a mean-field microkinetic model on rev-vdW-DF2 (worse than guessing on published processes) gives thermal atomic layer deposition of Rh on Rh(111) using CpRh(CO)2 and (CH₃)₃CNH₂ (doses: 10 Pa for 2 s then 100 Pa for 10 s, with 5 s purges) (remark: this model missed its lab check; the model has no sink for the precursor's carbon, so any that stays limits growth; no growth of Rh, with solid C favoured; that may be false, as this functional puts deposition too far uphill) a net Rh atom uptake per ALD cycle at 200 °C of 0.00 atoms/nm², a net Rh atom uptake per ALD cycle at 300 °C of 0.00 atoms/nm² and a net Rh atom uptake per ALD cycle at 400 °C of 0.00 atoms/nm².